First-principles data

InGaSbP (Cm); DFT (LDA) (remark: doubtful: it includes the strain energy of another functional's geometry); excess enthalpy over a mechanical mixture of P3m1 InGaSb2 and P3m1 InGaP2 2.832 meV/atom